First-principles data

DFT-r2SCAN gives the (100) surface of Mg4CdS5 in I-4m2, no. 119 an E_vac − E_VBM of 6.32 eV. r²SCAN+rVV10 gives the (011) surface of Ba2SrSb2 in P21/c an E_vac − E_VBM of 3.51 eV. DFT-r2SCAN gives the (130) surface of BaSmCuS3 in Cmcm (remark: 4f levels left out) an E_vac − E_VBM of 4.01 eV. DFT-r2SCAN predicts that the (100) surface of Na2Zn2Si2O7 in Ama2, no. 40 has an E_vac − E_VBM of 5.69 eV. r²SCAN+rVV10 gives the (001) surface of CuHg2AlSe4 in I-42m, no. 121 an E_vac − E_VBM of 5.13 eV. DFT-r2SCAN predicts that the (010) surface of MgCdZn2S4 in Pc, no. 7 has an E_vac − E_VBM of 6.43 eV. DFT-r2SCAN gives the (0001) surface of Na2Pb(BO3)2 in R-3 an E_vac − E_VBM of 4.25 eV. DFT-r2SCAN gives the (0001) surface of CaAl2Ge2O8 in P-3 an E_vac − E_VBM of 5.71 eV. r²SCAN+rVV10 predicts that the (100) surface of IrSbSe4 in C2/m, no. 12 has an E_vac − E_VBM of 5.61 eV. r²SCAN+rVV10 gives the (010) surface of TmTaO4 in P2/c, no. 13 (remark: 4f levels left out) an E_vac − E_VBM of 8.07 eV. DFT-r2SCAN predicts that the (0001) surface of Rb2Sc2In2O7 in P-31m, no. 162 has an E_vac − E_VBM of 3.59 eV. r²SCAN+rVV10 predicts that the (010) surface of βII-Li3VO4 has an E_vac − E_VBM of 6.53 eV.